Computed values

c-indium(III) oxide, vacancy-mediated Hf diffusion on the In sublattice, path: the lowest for long-range travel, charge -2 by r2SCAN (remark: not checked against measurements) => lowest principal value of the saddle's elastic dipole less the ground state's orientation average (positive if it expands the crystal) -12.5 eV, middle principal value of the saddle's elastic dipole less the ground state's orientation average (positive if it expands the crystal) 1.1 eV, highest principal value of the saddle's elastic dipole less the ground state's orientation average (positive if it expands the crystal) 4.8 eV
transition state of the gas-phase silylation Cu(P(CH3)3)Cp + SiH4 → Cu(P(CH3)3)(SiH3) + CpH, singlet reaction channel by ωB97X-D3(BJ) => H-C distance (forming bond) 1.49 Å, H-C Mayer bond order (forming bond) 0.38
gas-phase formation of PtClF5 and AlCl2F from PtF6 and AlCl3 via ligand exchange by ωB97X-D3(BJ) => Pt-F distance (reacting bond in the first reactant) 1.82 Å, Pt-F Mayer bond order (reacting bond in the first reactant) 0.93, Hirshfeld charge on the Pt in the first reactant 1.05 e, Al-Cl distance (reacting bond in the second reactant) 2.07 Å, Al-Cl Mayer bond order (reacting bond in the second reactant) 1.27, Hirshfeld charge on the Al in the second reactant 0.54 e
HfBr4 adsorbed on TiN(111) with a full monolayer of NH at the next N lattice sites, molecular adsorbate, areal density 1.08 nm⁻² by rev-vdW-DF2 (remark: not checked against measurements; an idealized termination) => adsorption energy (negative if bound) -1.45 eV
monoclinic hafnia, nearest-neighbor Nb(Hf)–Si(Hf) pair, charge +1, C1 symmetry, atom: the defect's Si, with 4 O as neighbours by r2SCAN => single-atom (Einstein) wavenumber (stiffest axis, with all other atoms held) 630 cm-1, single-atom (Einstein) wavenumber (middle axis, with all other atoms held) 601 cm-1, single-atom (Einstein) wavenumber (softest axis, with all other atoms held) 505 cm-1
(2×2)-O/Ru(0001) (0.25 ML, hcp hollow), Cl atom (in Cl4Si2; bonded to Si, and to Ru of the surface; Cl-Si 2.13 Å, Cl-surface Ru 2.55 Å) of reacted Si2Cl6 (split into Cl4Si2 (on O and Ru) and 2 × Cl (on Ru)), at a coverage of 0.99/nm² by r2SCAN ΔSCF on r2SCAN+rVV10 geometries (remark: its lab check passed, but had no case like this; other products may be lower) => core-level Cl 2p3/2 binding energy (from the Fermi level, calibrated to one measured line) 199.51 eV
Co adatom on a free-standing 1T-PtS2 monolayer containing a single top-layer S vacancy by rev-vdW-DF2 on r2SCAN+rVV10 geometries (remark: the same calculation in r2SCAN+rVV10 missed its lab check) => binding energy (at its deepest site, against the free atom, positive if bound) 4.08 eV, energy relative to the free atom (at the transition state for passing through) -2.05 eV, energy relative to an adatom on the pristine sheet (at its deepest site) -1.71 eV, energy relative to an adatom on the pristine sheet (at the transition state for passing through) 0.33 eV
4H-SiC (space group P63mc), Si on C's site next to interstitial H, 4H polytype, charge -1, Cs symmetry by HSE06 at r2SCAN's lattice => bond length H-Si (the shortest at the defect) 1.565 Å
layered hexagonal phase of GaN containing magnesium at 12.5% and titanium at 12.5% of the cation sites, constrained to stay flat, 0 GPa, Ga36Mg6Ti6N48 quasirandom supercell, single configuration by LDA (remark: not checked against measurements) => energy relative to the wurtzite phase 279.5 meV per formula unit
CH3N(CH3)CH(O)CHN(CH3)CH3 adsorbed on the Co (0001) facet by rev-vdW-DF2 => net Bader charge on the adsorbate -0.76 e, work function change on adsorption (one adsorbate per 0.85 nm²) -1.71 eV, highest harmonic wavenumber of the adsorbate 3037 cm-1
disilicon dinitride oxide (space group Cmc2_1), point defect Vac(Si), total spin moment of 1 μB in the -3 charge state and 0 μB in the -4 charge state by DD-r2SCAN (remark: an unsure charge correction; such values missed their lab check) => vertical emission energy if radiative (electron capture at charge -3) 1.50 eV, vertical photoionization energy (electron release from charge -4) 3.63 eV, vertical emission energy if radiative (hole capture at charge -4) 4.42 eV, vertical photoionization energy (hole release from charge -3) 6.55 eV
aqueous cleavage of the Ti-N bond of Ti(NH2)3-NHTi(NH2)3 (a cluster model of a nitrogen-rich nitride of Ti) by H2O2 (keeping its O-O bond), 3 additional explicit water molecules, 1 M etchant, pathway in which the metal first binds the incoming group by ωB97M-V/C-PCM//B3LYP-D4 (remark: this method missed its lab check; in ωB97M-V/SMD it lies below a neighboring minimum, so is no barrier from that side; includes the metal's uptake of water; the metal may hold too few waters; forms with a further bridge, which can be much lower, were left out) => Gibbs energy of the first transition state relative to the separated reactants (Ti-O forms and H transfer, 25 °C) -329.4 kJ/mol
neutral Li atom interacting with a neutral Be atom in vacuum, lowest-energy state found, ratio of the interatomic potential to the unscreened nuclear repulsion by scalar-relativistic r2SCAN (remark: not checked against measurements) => screening function (2 Å apart) -0.000270, screening function (2.2 Å apart) -0.00531
Ta(NtBu)(NEt2)3 adsorbed on W(110), with half a layer of O in threefold hollows (2×1), coverage 0.59 per nm², intact by vdW-DF2 => shortest bond from adsorbate N to surface W 2.39 Å
α-Al2O3 (space group R-3c), C on Al's site, charge +3, spin 1, about C1 symmetry, nucleus: Al with 6 O at 1.83 to 1.99 Å, 1.85 Å from the atom with the most spin by HSE06 (remark: the sign means little, as η is near 1) => quadrupole coupling eQVzz/h of ²⁷Al -2.46 MHz, field-gradient asymmetry η 0.99
fluorinated MgO(111), with 13.1 bridging F per nm², Cl atom (bonded to Al; one of 3 alike) of intact adsorbed AlCl3, coverage 1.09 per nm² by PBEsol ΔSCF on r2SCAN+rVV10 geometries (remark: its lab check passed, but had no case like this) => core-level Cl 2p3/2 binding energy (from the vacuum level of the adsorbate-free surface, calibrated to one measured line) 204.40 eV
amorphous In-Ga-Zn oxide (In:Ga:Zn = 1:1:2), O atom (bonded to 1 Ga and 3 Zn; 2.94 Å from the defect) at an O vacancy holding one H (charge -1; as H on metal; the missing O was bonded to 1 In and 2 Zn; nearest metals Zn at 1.6 Å, Zn at 1.9 Å, In at 2.0 Å, Zn at 3.0 Å and Zn at 3.1 Å) by r2SCAN (remark: not checked against measurements; a learned potential made the glass; it may ionize in a larger cell; metals trap two of the electrons, and in HSE06 such forms are almost never as stable as charge +1; without the cell's charged background, about 0.2 eV higher per unit of positive charge; with the core hole its sign may differ) => initial-state O 1s binding-energy shift (relative to its element's mean in the defect-free film) -0.20 eV, initial-state O 1s binding-energy shift (relative to the same atom without the defect) -0.02 eV
bare Cu(111), ordered monolayer of the amine C6H7N (R-NH2 → RNH2*, R = phenyl), 4.55 molecules per nm², 2 per cell by optB88-vdW on rev-vdW-DF2 geometries (remark: not checked against measurements; noisy by about 0.05 eV) => work function of the uncoated surface 5.07 eV
a-Al2O3 between two TiN(001) contacts (5.2 extra O/nm²), O atom (bonded to 1 H at 1.00 Å and 3 Al at 1.91 to 2.09 Å; bonded to the added H; 3.5 Å into the amorphous Al2O3 from the electrode's outer plane) at interstitial H (2.5 Å into the amorphous Al2O3 from the electrode's outer plane) in a stack by PBEsol ΔSCF on r2SCAN geometries (remark: atoms' shifts narrowly missed their lab check; one small model of the interface; the stack has a lower, rebuilt form; the shift's zero is unsure by a few tenths of an eV) => core-level O 1s binding-energy shift (relative to the mean line 3 to 5.5 Å from the metal in the amorphous Al2O3 without the defect) 1.05 eV, initial-state part of the O 1s shift (relative to the mean line 3 to 5.5 Å from the metal in the amorphous Al2O3 without the defect) 1.01 eV, final-state (screening) part of the O 1s shift (relative to the mean line 3 to 5.5 Å from the metal in the amorphous Al2O3 without the defect) 0.04 eV
adlayer of TiCp on Al-terminated γ-TiAl(110), lateral cell area: 1.37 nm² by rev-vdW-DF2 => work function (0.7 per nm²) 4.11 eV, mean Bader charge per adsorbate (0.7 per nm²) 0.46 e, work function (2.2 per nm²) 3.95 eV, mean Bader charge per adsorbate (2.2 per nm²) 0.40 e, work function (2.9 per nm²) 3.94 eV, mean Bader charge per adsorbate (2.9 per nm²) 0.39 e
gaseous HfCl(NMe2)3, name: chlorotris(dimethylamido)hafnium by PBE0-D3(BJ)//ωB97X-D3(BJ) (remark: not checked against measurements; the ion is at best metastable) => anion vertical detachment energy 0.96 eV
splitting of CCHCHCHCCC* into CCHCHCHC* + C2* on the mixed aluminum/cobalt-terminated CoAl(110) surface by rev-vdW-DF2 => C-C distance in the transition state (breaking bond) 1.86 Å, magnitude of the transition state's imaginary frequency (rigid slab) 358 cm-1, net Bader charge on the adsorbate in the transition state -2.82 e, zero-point correction to the forward barrier -0.04 eV
amorphous SiO2 film surface with an areal OH density of 4.1/nm², reaction O-H* + Mo(PhEt)2 → O-Mo(PhEt)(PhEt·H)* (Mo(PhEt)2 = bis(ethylbenzene)molybdenum) at a full inhibitor layer of trimethoxy(propyl)silane (bound by Si(nPr)(OMe)3 + H* → SiC5H13O2* + CH4O; 2.8 per nm²), slab cell with a surface area of 1.45 nm² by r2SCAN+rVV10 (remark: not checked against measurements; an unconfirmed saddle; one patch of a glass that a learned potential made; the slab has a lower form) => transition-state energy (relative to the separated reactants) 3.35 eV, activation barrier (from the adsorbed state) 4.07 eV, shift of the transition-state energy by the inhibitor (inhibited less uninhibited surface, each at its best site) 3.45 eV
aqueous [CrCl5(H2O)]²⁻ ion, geometry: octahedral, multiplicity: 4 by ωB97M-V/SMD//B3LYP-D4 with no outer waters => lowest Wiberg bond order from Cr to Cl 0.46, highest Wiberg bond order from Cr to Cl 0.56, Wiberg bond order from Cr to water 0.24